## gas-phase reaction Al(CH3CH(CH2)CH3)2I → AlI + CH3CH(CH3)CH2CH2CH(CH3)CH3
rev-vdW-DF2//PBE0-D3(BJ) results
remark: not checked against measurements
reaction enthalpy at 298 K: 77.6 kJ mol⁻¹

## polar orthorhombic (Pca21) Hf0.5Zr0.5O2 with Ga on 6.25% of the cation sites and compensating vacancies on 1.56% of the O sites, (001) film at 0% biaxial strain, one quasi-random Hf15Zr15Ga2O63 cell
r2SCAN+rVV10 results
volumetric mass density: 8.082 g/cm³
ω_eff of the polar phonons: 292 cm^-1

## InP in F-43m, slip by 1/2[1-10] on (111), in the shuffle set, with 2×10²⁰ free electrons per cm³
PBEsol on r2SCAN geometries results
remark: not checked against measurements
unstable SFE with out-of-plane relaxation only: 864 mJ/m²

## wurtzite gallium nitride, antimony incorporated on the nitrogen sublattice (Sb_N), spin state with total moment 1 μB for defect charge +3 and 2 μB for defect charge +2
HISS results
remark: the spin is unsure; a lower electronic state was found; one vibration describes it poorly; such values missed their lab check
Huang–Rhys factor in charge state +3, starting from the geometry of charge state +2: 27
effective phonon energy at charge +3, +3/+2 configuration coordinate: 30 meV
Huang–Rhys factor in charge state +2, starting from the geometry of charge state +3: 67
effective phonon energy at charge +2, +3/+2 configuration coordinate: 32 meV
emission FWHM at 0 K for electron capture in charge state +3: 0.43 eV

## MoH(ads) + H(ads) → Mo(ads) + H2(ads) on Si-terminated Mo5Si3(110)
r2SCAN+rVV10//rev-vdW-DF2 results
remark: the same calculation in rev-vdW-DF2 missed its lab check; only an estimate, as no saddle converged; the top lies below the separated reactants or products
ΔE‡ from the separately adsorbed reactants: 1.07 eV

## non-crystalline ZrO2, reaction Zr-O + NH3 → Zr-NH2 + H-O of one molecule with one Zr-O bond, one representative bond, d(Zr–O) = 2.05 Å, forming ∠Zr–O–Zr = 98° and 140°, attacked Zr bound to 7 O, leaving O to 3 Zr
r2SCAN on r2SCAN+rVV10 geometries results
remark: barely checked against measurements; a learned potential made the glass; other bonds change too; probably about 0.2 eV too low, to judge by coupled cluster on molecules; the search is unsure in glasses with a metal; the attacked bond doesn't fully break; includes a lasting rearrangement of the glass
ETS (vs. free gas + empty glass): 2.80 eV

## Cu2O(100) with bridging OH at an areal density of 5.6/nm², standing in for copper's native oxide, reaction O-[C3H9Si]* + MoCl5 → O-MoCl4* + [C3H9Si]Cl at a full inhibitor layer of (dimethylamino)trimethylsilane (bound by SiMe3(NMe2) + H* → SiC3H9* + C2H7N; 2.8 per nm²), in-plane cell area 1.43 nm²
rev-vdW-DF2//r2SCAN+rVV10 results
remark: not checked against measurements
ΔE, separated reactants → separated products: -1.11 eV

## otherwise clean Si(001)-2×1, with one C atom just under the site, reaction SiH3* → SiH2* + H* (decomposition of an adsorbed fragment; the group's H moves to a surface Si atom that is three or more bonds from its site, and its Si atom bonds to a surface Si atom that is two bonds from its site) at the two atoms of one dimer (Si-SiH3 and Si-H), 2.36 nm² cell
r2SCAN+rVV10 results
remark: a state with two lone dangling bonds may have a lower, spin-polarized form
r(H-Si), bond formed, in the product geometry: 1.49 Å
bond distance of the new Si-Si bond in the product state: 2.38 Å

## ferroelectric orthorhombic hafnium oxide, molybdenum incorporated on the hafnium sublattice (Mo_Hf), chemical potentials referenced to the elemental phases
DFT-HSE06 results
remark: a hybrid suits this metal reservoir poorly; not checked against measurements
defect formation energy E^f for a mid-gap Fermi level: 5.70 eV
equilibrium charge state for a mid-gap Fermi level: 0.00 e
energy of formation for net charge +2 with the electron chemical potential at the VBM: 1.02 eV
energy of formation for net charge +1 with the electron chemical potential at the VBM: 3.15 eV
energy of formation for net charge 0 with the electron chemical potential at the VBM: 5.70 eV
energy of formation for net charge -1 with the electron chemical potential at the VBM: 9.64 eV

## reaction Al(CH3CH(CH2)CH3)3Cl* + TiCl3* → Al(CH3CH(CH2)CH3)2Cl* + Ti(CH3CH(CH2)CH3)Cl3* on Al-terminated γ-TiAl(110)
harmonic transition-state theory on r2SCAN+rVV10//rev-vdW-DF2 results
remark: the same calculation in rev-vdW-DF2 missed its lab check on barriers; the slab's lower magnetic state isn't used
log10 kb (s⁻¹ per site, unit coverages) at 300 °C: 0.6

## amorphous InGaZnO4, O atom (bonded to 2 In and 2 Zn; 3.55 Å from the defect) at interstitial H (charge -1; as a hydroxyl; nearest metals Ga at 2.2 Å, Ga at 2.5 Å, Ga at 2.7 Å, Zn at 2.8 Å and In at 3.0 Å)
HSE06 on r2SCAN geometries results
remark: such values missed their lab check; a learned potential made the glass; metals trap two of the electrons, and in HSE06 such forms are almost never as stable as charge +1; includes a lasting rearrangement of the glass
¹⁷O quadrupolar coupling constant C_Q: 1.77 MHz

## rutile TiO2 with 1 Ti replaced by Zr in a supercell of 8 formula units, (110) film at +2% biaxial strain, space group Cm, the ideal rutile cell's axes a ≤ b
DFT-PBEsol results
remark: not checked against measurements; functionals disagree on how polar it is; for one orientation of the dopants; the cell is polar, so this may be a frozen ferroelectric's response; undoped rutile TiO2 comes out much too soft; includes local shifts around the defects
ionic polarisation (point-charge model, formal valences): 10.6 μC cm⁻²

## extra La atom in phosphosilicate glass with one P to eight Si, EF = (E_VBM + E_CBM)/2
HSE06 on r2SCAN geometries results
remark: not checked against measurements; the glass is a bond-switching model
ground-state charge state: 1 e

## Si–O bond hydrolysis of Si(OCH2CH3)3-OCH2CH3 in water, 3 additional explicit water molecules, pure water, associative mechanism
PBE0-D3(BJ)/SMD//B3LYP-D4 results
remark: this method missed its lab check
activation free energy at 25 °C (largest rise from the reactants or any earlier minimum): 98.9 kJ mol⁻¹
log₁₀(k_TST/s⁻¹) per bond (pure H₂O, 25 °C): -4.5

## gas-phase dissociation GaMe2(PH3)⁻ → GaMe2⁻ + PH3
ωB97M-V//ωB97X-D3(BJ) results
remark: not checked against measurements
reaction energy for dissociation at 0 K: 0.09 eV

## subsurface interstitial H under the ferromagnetic Co(0001) surface, H: 2.1 at./nm², strongest-binding site ≤ 2.15 Å deep
r2SCAN+rVV10 on rescaled rev-vdW-DF2 geometries results
remark: the same calculation in rev-vdW-DF2 missed its lab check on pure metals
H solution energy relative to half a gas-phase H2 molecule (negative if exothermic): 0.30 eV
relative energy (on-surface hydrogen taken as zero): 0.90 eV